Simulation summary

At the r²SCAN+D3(BJ)-ATM level, Ti2Mo2S5Te3 (P3m1) (+2.25% uniaxial strain along [1-100], other dimensions held) shows a density of states within about 0.4 eV of the Fermi energy of 0.374 states/eV per atom, an E_strain of 3.799 meV per atom and a uniaxial stress (+ tensile, − compressive) of 2.757 GPa.
According to LDA, monoclinic VPd (P2/m, #10) (remark: doubtful: the cells may differ in a second way, such as a distortion that only some of them made, so their differences needn't come from the stated change) has a density of states within about 0.4 eV of the Fermi energy of 1.040 states/eV per atom.
At the HSE06 level, orthorhombic Sc2Cu3RhSi4 (C222, #21) shows a density of states within about 0.4 eV of the Fermi energy of 0.329 states/eV per atom, a frequency of the highest optical mode at Γ in the computed cell of 505.4 cm^-1 and a ΔE_mix vs. I4/mmm ScRh2Si2 and I4/mmm ScCu2Si2 of 31.81 meV per atom.
According to r2SCAN, orthorhombic ordered Ta1.5Nb1.5C2 (Amm2, #38) has a density of states within about 0.4 eV of the Fermi energy of 0.409 states/eV per atom, a frequency of the highest optical mode at Γ in the computed cell of 558.4 cm^-1 and a ΔE_mix vs. P4/mbm Nb3C2 and P4/mbm Ta3C2 of 0.723 meV per atom.
According to MS2, orthorhombic TaVMn2 (Cmmm, #65) has a density of states within about 0.4 eV of the Fermi energy of 0.321 states/eV per atom.
At the WC level, trigonal Ga2AlN2As (P3m1, #156) (at the lattice parameters of Ga2AlN2P) shows a density of states within about 0.4 eV of the Fermi energy of 0.123 states/eV per atom.
At the MS-PBEl level, hexagonal Ta3Sn2PbSe6 (P-62m, #189) shows a density of states within about 0.4 eV of the Fermi energy of 0.415 states/eV per atom and a ΔE_mix vs. P-6m2 TaSnSe2 and P-6m2 TaPbSe2 of 1.928 meV per atom.
According to HSE12, monoclinic Y2CoRh2Ge (C2/m, #12) has a density of states within about 0.4 eV of the Fermi energy of 0.405 states/eV per atom, a frequency of the highest optical mode at Γ in the computed cell of 294.4 cm^-1 and a ΔE_mix vs. R-3m Y2Rh3Ge and R-3m Y2Co3Ge of -2.585 meV per atom.
At the r2SCAN level, Mg4P6Sb12S (I-43m) shows a density of states within about 0.4 eV of the Fermi energy of 0.305 states/eV per atom.
At the HISS level, monoclinic ordered ScAgAl0.5In0.5 (Pm, #6) shows a density of states within about 0.4 eV of the Fermi energy of 0.469 states/eV per atom and a ΔE_mix vs. P-6m2 ScAgIn and P-6m2 ScAgAl of 10.48 meV per atom.
According to r²SCAN+SOC, orthorhombic Pd2InHf (Cmmm, #65) has a density of states within about 0.4 eV of the Fermi energy of 0.453 states/eV per atom.
At the PBEsol level, tetragonal CaFe2SiP (I4mm, #107) shows a density of states within about 0.4 eV of the Fermi energy of 0.777 states/eV per atom and a frequency of the highest optical mode at Γ in the computed cell of 424.2 cm^-1.